r2SCAN+rVV10 predicts that the ligand transfer O* + SOCl2 → O-SOCl* + Cl*, which hands Cl to a top Zn atom (originally bonded to 3 O) on bare (10-10) surface of wurtzite ZnO (1.34 nm² supercell) has a length of the new Cl-Zn bond in the product of 2.27 Å and a length of the new S-O bond in the product of 1.55 Å.